Within r2SCAN, from the Fermi surface, intermetallic Ti3Re2NiCu3 (space group I4mm) is found to have an average plasma frequency ωp of 2.98 eV.
MnNi (space group Imma) was studied in r2SCAN, from the Fermi surface, where its average plasma frequency ωp equals 2.62 eV.
Within r2SCAN, from the Fermi surface, ZrNi5 (space group P6/mmm) is found to have an average plasma frequency ωp of 4.13 eV.
MoOs3Al2 (space group P-3m1) was studied in r2SCAN, from the Fermi surface, where its average plasma frequency ωp equals 1.91 eV.
NiSn (space group P63/mmc) was studied in r2SCAN, from the Fermi surface, where its average plasma frequency ωp equals 7.00 eV.
Within r2SCAN, from the Fermi surface, W5Si3 (pentatungsten trisilicide) (space group P4/nmm) is found to have an average plasma frequency ωp of 2.77 eV.
VRu2Os3 (space group P-62m) was studied in r2SCAN, from the Fermi surface, where its average plasma frequency ωp equals 5.37 eV.
L10 MnIr (space group P4/mmm) was studied in r2SCAN, from the Fermi surface, where its average plasma frequency ωp equals 5.13 eV.
Within r2SCAN, from the Fermi surface, MoAlSi (space group Fdd2) is found to have an average plasma frequency ωp of 3.38 eV.
CoAl (cobalt monoaluminide) (space group Imma) was studied in r2SCAN, from the Fermi surface, where its average plasma frequency ωp equals 5.62 eV.
intermetallic MoRe2Al6 (space group C222) was studied in r2SCAN, from the Fermi surface, where its average plasma frequency ωp equals 2.50 eV.
Within r2SCAN, from the Fermi surface, Hf9N8Te8 (space group R-3m) is found to have an average plasma frequency ωp of 3.09 eV.
intermetallic HfNi3 (space group I4/mmm) was studied in r2SCAN, from the Fermi surface, where its average plasma frequency ωp equals 3.22 eV.
Within r2SCAN, from the Fermi surface, intermetallic ReRh (space group Pmma) is found to have an average plasma frequency ωp of 5.83 eV.
Within r2SCAN, from the Fermi surface, Th4TiN5 (thorium titanium nitride) (space group Immm) is found to have an average plasma frequency ωp of 3.53 eV.
intermetallic PaNi5 (space group P6/mmm) was studied in r2SCAN, from the Fermi surface, where its average plasma frequency ωp equals 3.20 eV.
Ba2HfTaO6 (space group Fm-3m) was studied in r2SCAN, from the Fermi surface, where its average plasma frequency ωp equals 3.59 eV.
Within r2SCAN, from the Fermi surface, Mn2Co (space group I4/mmm) is found to have an average plasma frequency ωp of 1.17 eV.
Within r2SCAN, from the Fermi surface, intermetallic Co2TaAl (space group P4/mmm) is found to have an average plasma frequency ωp of 3.87 eV.
BaAl4 (space group Cmcm) was studied in r2SCAN, from the Fermi surface, where its average plasma frequency ωp equals 2.46 eV.
Within r2SCAN, from the Fermi surface, CeAl3 (space group Pm-3m) is found to have an average plasma frequency ωp of 4.37 eV. Measurements on CeAl3 (phase not stated) find a plasma energy of 4 eV (10 K, Drude, unrenormalised, above coherence temperature, optical conductivity).
intermetallic LaRh2Al3 (space group P6/mmm) was studied in r2SCAN, from the Fermi surface, where its average plasma frequency ωp equals 4.37 eV.
Within r2SCAN, from the Fermi surface, intermetallic NbRh (space group Pmma) is found to have an average plasma frequency ωp of 5.42 eV.
Ti3W4C7 (space group P63/mmc) was studied in r2SCAN, from the Fermi surface, where its average plasma frequency ωp equals 2.10 eV.